First-principles data

Formula  Symmetry  System  Method  Result
Nb2VN3  C2/m  +3% biaxial strain in the (001) plane  r2SCAN  electronic DOS in a window of about ±0.4 eV centered on the Fermi energy 0.276 states/eV per atom; total energy per atom referenced to zero strain 34.18 meV/atom; average in-plane stress (σxx + σyy)/2 (tensile > 0) 17.59 GPa
Y2InGaO6 (yttrium indium gallium oxide)  P-6m2  at the lattice parameters of Sc2InGaO6  PBE  lowest optical-branch frequency at the BZ center (negative for an imaginary mode) -49.52 cm⁻¹